The 24 Ga atoms in amorphous InGaZnO4 (cooled at 270 K/ps) (defect-free, quenched sample 7) was studied in r2SCAN with semicore states (remark: such values missed their lab check; a learned potential made the glass), where its mean size of the quadrupole coupling C_Q of ⁷¹Ga (over all) equals 18.7 MHz, its mean size of the quadrupole coupling C_Q of ⁷¹Ga (over the 18 bonded to 4 O) equals 19.7 MHz and its mean size of the quadrupole coupling C_Q of ⁷¹Ga (over the 6 bonded to 5 O) equals 15.7 MHz.